First-principles data

- O vacancy with added H and OH near the interface of SiO2 on Si(001) (model 3), 1.8 Å into the a-SiO2 from interface 1: r2SCAN meta-GGA (remark: one site in one model; a lower structure may be missing; its depth differs with its charge; not checked against measurements) binding energy (positive if bound) relative to a free H atom and a free OH radical (charge 0 before and after) 7.06 eV, binding energy (positive if bound) relative to a free H atom and a free OH radical (Fermi level at the VBM of Si) 7.06 eV, binding energy (positive if bound) relative to a free H atom and a free OH radical (Fermi level at mid-gap of Si) 7.06 eV, binding energy (positive if bound) relative to a free H atom and a free OH radical (Fermi level at the CBM of Si) 7.06 eV